First-principles data

[PET-OMAD-S (machine-learned potential)] ordered GaP0.75As0.25 (P3m1, #156): average volume per atom = 21 A^3/atom